Simulation summary

Within DFT-r2SCAN, Si: the Si(001) surface with 1 B, 1 Cl and 4 H added, structure 21b920 is found to have a relative energy (starting structure = 0) of -0.20 eV.
Within PBEsol, HfO2: monoclinic HfO2 with 1 N and 1 Si added, and 1 O removed, in charge state +2, structure 1538c5 is found to have a relative energy (starting structure = 0) of 0.14 eV.